Calculated properties

NiPd14Au (Amm2) by DFT-r2SCAN -> DOS at the Fermi level (SOC included) 1.15 per eV per atom
orthorhombic Ti3NiIr2In2Ga (Amm2) by DFT-r2SCAN -> DOS at the Fermi level (SOC included) 0.24 per eV per atom
orthorhombic ordered Hf0.75Ti0.25C (Cmmm) by DFT-r2SCAN -> DOS at the Fermi level (SOC included) 0.12 per eV per atom, cohesive energy including spin-orbit coupling 7.67 eV atom⁻¹
tetragonal CoPt12Sn3 (P4/mmm) by DFT-r2SCAN -> DOS at the Fermi level (SOC included) 0.55 per eV per atom